According to PBEsol + defect scattering theory, a Ge-on-Ni substitution (Ge_Ni) in Ni2Si (Pnma, #62) (Ni (4c), 1NN: Si, 2.32 Å) (remark: not checked against measurements) has a direction-averaged residual resistivity per atomic percent in the dilute limit of 20.6 μΩ cm per at.%.
According to r²SCAN + defect scattering theory, Ge on Ta's site in Ta (Im-3m) has a dρ_0/dc (c → 0) of 5.87 μΩ cm per at.%.